First-principles data

DFT (PBEsol) predicts that RhCu2Al (P4/mmm) has a density of states within about 0.2 eV of the Fermi energy of 0.244 states/eV per atom, a Fermi-surface average of vF of 6.390 10⁵ m/s, a polycrystalline shear modulus in the Voigt-Reuss-Hill approximation of 80.27 GPa, a Hill-averaged Young's modulus of 210.4 GPa, a direction-averaged ωp of 5.366 eV and a free-carrier plasma energy in the ab plane of 6.088 eV.

revTPSS gives TaMoS3Se (P3m1) a density of states within about 0.2 eV of the Fermi energy of 0.422 states/eV per atom.

r2SCAN meta-GGA gives ZrGeS3Te (P3m1) a density of states within about 0.2 eV of the Fermi energy of 0.184 states/eV per atom.

DFT (PBEsol) predicts that ReMoB2 (Amm2) (at the lattice parameters of ReCrB2) has a density of states within about 0.2 eV of the Fermi energy of 0.386 states/eV per atom and a Fermi-surface average of vF of 6.915 10⁵ m/s.

SCAN predicts that ZnSiAs2 (R3m) ((11-20) biaxial strain, ε = +1%) has a density of states within about 0.2 eV of the Fermi energy of 0.113 states/eV per atom.

HSE06 hybrid DFT gives CaPtCuGe2 (I-4m2) a density of states within about 0.2 eV of the Fermi energy of 0.359 states/eV per atom.

r2SCAN meta-GGA gives Ir5Cd (P4/mmm) a density of states within about 0.2 eV of the Fermi energy of 0.893 states/eV per atom.

r2SCAN meta-GGA gives Sr2Ru4Ge2AsP (Amm2) (-2% biaxial strain in the (100) plane) a density of states within about 0.2 eV of the Fermi energy of 0.423 states/eV per atom, a strain energy of 9.656 meV atom⁻¹ and a ⟨σ∥⟩ (tension positive) of -4.293 GPa.

r2SCAN-L predicts that Ca2Rh3As (R-3m) has a density of states within about 0.2 eV of the Fermi energy of 0.521 states/eV per atom.

optB88-vdW gives HfMoC (Fmmm) a density of states within about 0.2 eV of the Fermi energy of 0.554 states/eV per atom.

HSE06 hybrid DFT predicts that Ba2CuAgGe6 (Amm2) has a density of states within about 0.2 eV of the Fermi energy of 0.189 states/eV per atom.

DFT-LDA gives CaY2SnO (P4/mmm) a density of states within about 0.2 eV of the Fermi energy of 0.670 states/eV per atom.